We ran r2SCAN+rVV10 on the band of the bend of OH bonded to Si (mixed with the Si-O stretch of OH bonded to Si; motion of the slab's own bonds; the lower in wavenumber of 2 such; 2 modes per cell) at the reacting site after the step O-SiMe3* + MoO2Cl2 → O-MoO2Cl* + SiMe3Cl (earlier: SiMe3(NMe2) binds at O-H and loses NMe2 as HNMe2) on SiO$_{2}$(101) (α-cristobalite, 4.9 single silanols/nm²) (slab model with a cell area of 1.6 nm²) (remark: such values missed their lab check in r2SCAN+rVV10; the product may have lower forms; less sure, as it couples to atoms that were held) and found that its intensity-weighted harmonic frequency ΣI_iω_i/ΣI_i is 863 cm^-1.